With HSE06+BSE, we obtain for AlLaF$_6$ [#225] (remark: doubtful) a lowest direct exciton binding energy of 2.869 eV, an optical gap (lowest bright exciton) of 6.570 eV and an index of refraction at 589 nm (excitons included) of 1.416.
With HSE06+BSE, we obtain for Sr$_2$NaO$_6$I [#148] a lowest direct exciton binding energy of 1.604 eV and an index of refraction at 589 nm (excitons included) of 1.882.